Simulation summary

Crystal, Case, Functional, Remark, Insertion energy of the intact molecule from the gas phase to a site beside the bond in the empty glass [eV]
"a-SiOC (9 at.% C, H-free, Si42C10O64 supercell)", "reaction Si-C + HF → Si-F + H-C of one molecule with one Si-C bond, at one 2.05 Å bond picked for a low transition state, with the attacked Si bonded to 2 O and 2 C, and the leaving C to 4 Si at angles of 100°, 101° and 113° to the bond", r2SCAN+rVV10, not checked against measurements; the glass is a bond-switching model, -0.42
a-SiBCN containing 8 at.% H (Si28B24N54C8H10 cell), "reaction Si-C + H2O → Si-OH + H-C of one molecule with one Si-C bond, at one 1.82 Å bond picked for a low transition state, with the attacked Si bonded to 3 N and 1 C, and the leaving C to 1 B and 2 Si at angles of 106° and 133° to the bond", rev-vdW-DF2 on r2SCAN+rVV10 geometries, not checked against measurements; the glass is a bond-switching model; other bonds change too; this glass's gap and easiest reactions may be those of defects; counted from a lower form of the glass, -0.62
amorphous Zn2SiO4 network, "reaction Si-O + HF → Si-F + H-O of one molecule with one Si-O bond, at one 1.65 Å bond picked as typical, with the attacked Si bonded to 4 O, and the leaving O to 1 Si and 2 Zn at angles of 117° and 134° to the bond", r2SCAN on r2SCAN+rVV10 geometries, not checked against measurements; a learned potential made the glass; the search is unsure in glasses with a metal, -0.03
amorphous SiO2 with one OH group per six Si atoms (Si36O75H6 model), "reaction Si-O + HF → Si-F + H-O of one molecule with one Si-O bond, at one 1.62 Å bond picked as typical, with the attacked Si bonded to 4 O, and the leaving O to 2 Si at an angle of 142° to the bond", PBE0-D3(BJ) on r2SCAN+rVV10 geometries, not checked against measurements; the glass is a bond-switching model, -0.50